Formula  Space group  Case  Theory  Remark  Result
Li2MgY3S6  C2/m  +2.25% shear strain between [001] and [010]  PBEsol  -  electronic DOS in a window of about ±0.4 eV centered on the Fermi energy 0.219 states/eV per atom; strain energy 1.130 meV atom⁻¹; shear stress component 0.833 GPa
monoclinic Y6As2SbBi3  C2/m, #12  pressure: 1 GPa  vdW-DF2  -  electronic DOS in a window of about ±0.4 eV centered on the Fermi energy 0.158 states/eV per atom
Ti5CrMn6  Immm  +1.5% uniaxial strain along [010]  BEEF-vdW  -  electronic DOS in a window of about ±0.4 eV centered on the Fermi energy 1.003 states/eV per atom
Mo2ReSnS8  Pmm2  Pmm2 order with 57% unlike pairs  HSEsol  -  electronic DOS in a window of about ±0.4 eV centered on the Fermi energy 0.195 states/eV per atom
monoclinic TiSnZr2Te8  C2/m, #12  biaxially strained by -1.5% in the (001) plane  r2SCAN+D3(BJ)  -  electronic DOS in a window of about ±0.4 eV centered on the Fermi energy 0.359 states/eV per atom; strain energy 3.076 meV atom⁻¹; mean in-plane stress (negative in compression) -1.037 GPa
tetragonal Al2CdMn  I4/mmm, #139  -  MS-B86bl  -  electronic DOS in a window of about ±0.4 eV centered on the Fermi energy 0.332 states/eV per atom; maximum spin magnetic moment on a single atom 3.024 μ_B
monoclinic Au5Mn2  C2/m, #12  spin-polarized, FM  SCAN+rVV10  -  electronic DOS in a window of about ±0.4 eV centered on the Fermi energy 0.290 states/eV per atom; spin polarisation of the electronic states near the Fermi level -5.67 %; maximum spin magnetic moment on a single atom 4.166 μ_B
ScBi4Se7  P-3m1  -  LDA  -  electronic DOS in a window of about ±0.4 eV centered on the Fermi energy 0.479 states/eV per atom
orthorhombic WNbC2  Pmm2, #25  uniaxial strain ∥ [100]: +3%, transverse dimensions constant  BEEF-vdW  -  electronic DOS in a window of about ±0.4 eV centered on the Fermi energy 0.552 states/eV per atom
rhombohedral Ge3Bi2Se6  R3m, #160  pressure: 2 GPa  OFR2  -  electronic DOS in a window of about ±0.4 eV centered on the Fermi energy 0.201 states/eV per atom
trigonal RhGe4  P3_121, #152  -  r2SCAN+rVV10  doubtful: the average over energy may be far from the value at the Fermi level itself, and can even change the other way  electronic DOS in a window of about ±0.4 eV centered on the Fermi energy 0.232 states/eV per atom
tetragonal AlZnCo2Rh2Ti2  P-4m2, #115  P-4m2-ordered, unlike-pair fraction 33%  PBEsol  -  electronic DOS in a window of about ±0.4 eV centered on the Fermi energy 0.543 states/eV per atom; energy measured from that of the P-4m2 ordering with an unlike-pair fraction of 100% 51.57 meV atom⁻¹